First-principles data

Task: estimate the DFT-HSE06 result for ordered BaZr0.25Ti0.75O3 (I4mm, tetragonal).
Answer: magnetic moment 0.00 μB per atom

Q: What does DFT-r2SCAN give for Co3Be2B (Cmcm)?
A: The bulk modulus is 209 GPa.

Task: estimate the HSE06 with spin-orbit coupling where it matters result for Na2HgSnSe4 (I-4, tetragonal) (carriers: electrons).
Answer: electron effective mass 0.25 electron masses

Task: estimate the DFT-HSE06 result for Ho2GeCl2 (P-3m1, trigonal) (remark: 4f moments left out).
Answer: magnetic moment 0.00 μB per atom

Q: What does r2SCAN+U give for AcFeO3 (Pm-3m, cubic)?
A: The bulk modulus is 184 GPa.

Task: estimate the optB86b-vdW result for Ho3SnTe2 (C2/m).
Answer: formation energy -1.18 eV per atom

Task: estimate the DFT-r2SCAN result for K2NaInSb2 (Cmce, orthorhombic).
Answer: density 3.74 g/cm³, energy above competing phases -67 meV/atom and cohesive energy 2.35 eV/atom
When K2NaInSb2 (phase not stated) is measured, the density is 3.784 g/cm³ (calculated from X-ray cell).

Q: What does DFT-r2SCAN give for the (3 2 1) surface plane of Nb6InSb (Pm-3, cubic)?
A: The surface energy is 2.11 J/m².

Q: What does perturbation theory (r2SCAN) give for wurtzite-stannite copper cadmium germanium sulfide?
A: The electronic permittivity, as AMSET was given it is 7.9.

Task: estimate the optB86b-vdW result for Sb4Te3 (R-3m, rhombohedral).
Answer: magnetic moment 0.00 μB per atom

Q: What does r2SCAN+rVV10 give for the (1 1 0) surface plane of L10 MnGa (P4/mmm, tetragonal)?
A: The work function is 4.52 eV.

Task: estimate the DFT-r2SCAN result for Ruddlesden–Popper Sr4Ti3O10 (remark: without LO-TO splitting).
Answer: highest zone-center phonon 738 cm⁻¹

Q: What does DFT-r2SCAN give for Fe3Zn (Cmmm, orthorhombic)?
A: The calculated band gap is 0.00 eV.

Task: estimate the DFT-r2SCAN result for the (0 0 1) surface plane of U2NiGe2 (C2/m, monoclinic).
Answer: work function 3.59 eV

Q: What does DFT-r2SCAN give for CsSH (I4/m)?
A: The electronic permittivity by r2SCAN is 3.33.

Q: What does AMSET without the carriers' screening of phonons (r2SCAN's bands fitted to HSE06's, with spin-orbit coupling) give for chalcopyrite copper gallium telluride (I-42d, tetragonal) (temperature: 600, bands: hse06, carriers: holes, doping: 19)?
A: The mobility of holes at 600 K by AMSET is 107 cm²/(V s), the mobility of holes at 600 K by AMSET along the second-best axis is 105 cm²/(V s), the share of polar phonons in the pure crystal's scattering of holes at 600 K is 90 %, the rate at which polar phonons scatter holes in the pure crystal at 600 K is 32.5 per ps, the mobility with 10¹⁹ holes per cm³ at 600 K by AMSET is 76 cm²/(V s) and the conductivity with 10¹⁹ holes per cm³ at 600 K by AMSET is 122 S/cm.

Q: What does G₀W₀@r2SCAN (with r2SCAN's spin-orbit coupling added) give for Mg2ZnSeS2 (Cmc21, orthorhombic)?
A: The calculated least direct gap by G0W0 with spin-orbit coupling is 4.50 eV and the calculated excess of the least direct gap over the band gap by G0W0 with spin-orbit coupling is 0.00 eV.

Q: What does r2SCAN, with a whole hole give for LiMnVO4 (Cmcm)?
A: The cross-section at the first peak of the O K edge with a whole hole is 0.735 Mb, the first peak of the O K edge with a whole hole is 530.73 eV, the first inflection of the O K edge with a whole hole is 530.2 eV and the tallest peak of the O K edge with a whole hole is 532.7 eV.

Task: estimate the r2SCAN+rVV10 result for Tl2BeGeTe4 (I-42m, tetragonal).
Answer: magnetic moment 0.00 μB per atom

Task: estimate the DFT-r2SCAN result for Mo11Cr5 (Pm, monoclinic).
Answer: largest atomic moment 2.14 μB, magnetisation 0.01 T, size of the spin polarisation at Fermi level 2 % and lead of parallel spins over the best other order -163 meV per magnetic atom

Task: estimate the anisotropic Eliashberg theory in r2SCAN result for BaCoRuP2 (I-4m2, tetragonal).
Answer: superconducting temperature by anisotropic Eliashberg theory in r2SCAN, with any correction for spin-orbit coupling 0.0 K

Task: estimate the DFT-HSE06 result for K2NaCl3 (P-3m1, trigonal).
Answer: calculated band gap 6.33 eV

Q: What does DFT-HSE06 give for In2Te2S (Imm2, orthorhombic)?
A: The calculated band gap is 1.87 eV.

Q: What does DFT-HSE06 give for LaBi2O4I (P4/mmm, tetragonal) (temperature: 300)?
A: The lattice thermal conductivity along c at 300 K by the Boltzmann equation in HSE06 is 1.04 W/(m K).

Task: estimate the DFT-r2SCAN result for CaPtZn2 (Pnma, orthorhombic).
Answer: formation energy -0.68 eV per atom

Q: What does r2SCANh give for rubidium ditungstate (Rb2W2O7) (P21/c, monoclinic)?
A: The static dielectric constant is 13.5.

Task: estimate the HSE06, on the structure from r2SCAN, of the electrons alone, at long wavelengths result for Mg2Ge3O8 (P63mc, hexagonal).
Answer: birefringence in HSE06 0.160 and refractive index in HSE06 1.805

Q: What does DFT-r2SCAN give for Ti4ZnN2 (P63/mmc, hexagonal)?
A: The density is 5.30 g/cm³, the energy above competing phases is 52 meV/atom, the cohesive energy is 5.50 eV/atom and the states at Fermi level is 0.45 per eV per atom.

Task: estimate the r2SCAN+U result for AgPS (Pnma, orthorhombic).
Answer: magnetic moment 0.00 μB per atom

Task: estimate the DFT-r2SCAN result for Nb7B4C4 (Immm, orthorhombic).
Answer: phonon-limited resistivity at 300 K along the best direction in r2SCAN, with any correction for spin-orbit coupling 20.82 μΩ cm

Q: What does HSE06, with r2SCAN's spin-orbit correction give for PdTeBr2 (P-1, triclinic)?
A: The calculated band gap in the photodiode is 1.22 eV.

Q: What does DFT-r2SCAN give for Y2Ag3 (I4/mmm)?
A: The density is 7.45 g/cm³, the energy above competing phases is 18 meV/atom, the cohesive energy is 3.67 eV/atom and the states at Fermi level is 0.63 per eV per atom.